r2SCAN run on CaInSeS in R3m, on the lattice of CaYSeS finished: mean nearest-neighbour distance = 2.825 angstrom, mean In-site bond distance (CN = 6) = 2.869 angstrom
r2SCAN run on triclinic YInNa₂IBr₅ in P1, constrained to the Na₂InSbIBr₅ lattice finished: mean nearest-neighbour distance = 2.889 angstrom, mean Y-site bond distance (CN = 6) = 2.852 angstrom
r2SCAN run on WAs2 in C2/m, +3% uniaxial strain along [010], other dimensions held finished: mean nearest-neighbour distance = 2.562 angstrom, distance from tungsten to the closest atom in its first coordination shell = 2.595 angstrom, first-shell W bond distance (max.) = 3.449 angstrom
r2SCAN run on AgYGaSn in Pmmm, on the lattice of MgYGaSn finished: mean nearest-neighbour distance = 3.112 angstrom, mean Ag-site bond distance (CN = 12) = 3.167 angstrom
PBEsol run on NbNiCo4 in F-43m, on the lattice of NbRhCo4 finished: mean nearest-neighbour distance = 2.457 angstrom, mean Ni-site bond distance (CN = 16) = 2.764 angstrom
PBEsol run on half-Heusler MgLiSb in F-43m, constrained to the LiMgBi lattice finished: mean nearest-neighbour distance = 2.922 angstrom, mean Sb-site bond distance (CN = 8) = 2.922 angstrom
r2SCAN run on wurtzite GaP in P63mc, -2.25% biaxial strain in the (11-20) plane, other dimensions held finished: mean nearest-neighbour distance = 2.317 angstrom, distance from phosphorus to the closest atom in its first coordination shell = 2.317 angstrom, first-shell P bond distance (max.) = 2.329 angstrom
PBEsol run on monoclinic HgAu₂GeS₂Te₂ in C2, constrained to the Ag₂HgGeS₂Te₂ lattice finished: mean nearest-neighbour distance = 2.464 angstrom, mean Au-site bond distance (CN = 4) = 2.611 angstrom
r2SCAN run on NiCu2Sn in Amm2, on the lattice of AgCu2Sn finished: mean nearest-neighbour distance = 2.641 angstrom, mean Ni-site bond distance (CN = 12) = 2.797 angstrom
HSE06 run on rhombohedral Bi₃GaAl₂Rb₃H₃ in R3, +3% [1-100] uniaxial strain, lateral dimensions fixed finished: mean nearest-neighbour distance = 2.221 angstrom
PBEsol run on tetragonal InLi₂Pt in P4/mmm, constrained to the PtAu₂In lattice finished: mean nearest-neighbour distance = 2.877 angstrom, mean Li-site bond distance (CN = 12) = 2.893 angstrom
r2SCAN run on tetragonal RuHfY₄ in P4/mmm, constrained to the Sc₄HfRu lattice finished: mean nearest-neighbour distance = 2.956 angstrom, mean first-shell distance ⟨R⟩ for the Y site = 3.209 angstrom
r2SCAN run on tetragonal Zn₂Y₃Si in P4/mmm, constrained to the Y₃Zn₂Ga lattice finished: mean nearest-neighbour distance = 3.054 angstrom, mean Si-site bond distance (CN = 8) = 3.070 angstrom
r2SCAN run on hexagonal RbBrF₂ in P6₃/mmc, +2.25% [0001]/[1-100] shear strain finished: mean nearest-neighbour distance = 2.189 angstrom, distance from bromine to the closest atom in its first coordination shell = 1.977 angstrom, first-shell Br bond distance (max.) = 1.977 angstrom
r2SCAN run on Fe3Si in Fm-3m, -3.6% uniaxial strain along [110], other dimensions held finished: mean nearest-neighbour distance = 2.375 angstrom, distance from iron to the closest atom in its first coordination shell = 2.373 angstrom, first-shell Fe bond distance (max.) = 2.441 angstrom
PBEsol run on A-gadolinium sesquioxide, +2.25% [1-100]/[0001] shear strain finished: mean nearest-neighbour distance = 2.293 angstrom, distance from gadolinium to the closest atom in its first coordination shell = 2.227 angstrom, first-shell Gd bond distance (max.) = 2.620 angstrom
r2SCAN run on trigonal TiSi₄TaC₆ in P3m1, +2.4% biaxial strain in (10-10), no Poisson relaxation finished: mean nearest-neighbour distance = 1.944 angstrom, distance from carbon to the closest atom in its first coordination shell = 1.898 angstrom, first-shell C bond distance (max.) = 2.190 angstrom
r2SCAN run on cubic ZnPtVLi in F-43m, constrained to the LiNbPtZn lattice finished: mean nearest-neighbour distance = 2.663 angstrom, mean V-site bond distance (CN = 8) = 2.663 angstrom
r2SCAN run on tetragonal CuSiP₂ in I-42d, constrained to the CuGeP₂ lattice finished: mean nearest-neighbour distance = 2.294 angstrom, mean Si-site bond distance (CN = 4) = 2.294 angstrom
PBEsol run on ZnHg4Se5 in I-4m2, on the lattice of CdHg4Se5 finished: mean nearest-neighbour distance = 2.636 angstrom, mean Zn-site bond distance (CN = 4) = 2.522 angstrom
r2SCAN run on trigonal ordered BeCd₀.₅Zn₁.₅Te₃ in P3m1, +3% [1-100]/[11-20] shear strain finished: mean nearest-neighbour distance = 2.565 angstrom, distance from zinc to the closest atom in its first coordination shell = 2.620 angstrom, first-shell Zn bond distance (max.) = 2.639 angstrom
r2SCAN run on La2Pd2SnAs in P-6m2, on the lattice of La2Pd2GeAs finished: mean nearest-neighbour distance = 2.743 angstrom, mean Sn-site bond distance (CN = 3) = 2.522 angstrom
r2SCAN run on hexagonal ordered Zn₀.₇₅Mg₀.₂₅ in P6₃/mmc, constrained to the Zn₃Al lattice finished: mean nearest-neighbour distance = 2.669 angstrom, mean Mg-site bond distance (CN = 12) = 2.772 angstrom
r2SCAN run on monoclinic AlCdCuSe₃ in Cm, constrained to the CuCdAlS₃ lattice finished: mean nearest-neighbour distance = 2.317 angstrom, mean Se-site bond distance (CN = 4) = 2.375 angstrom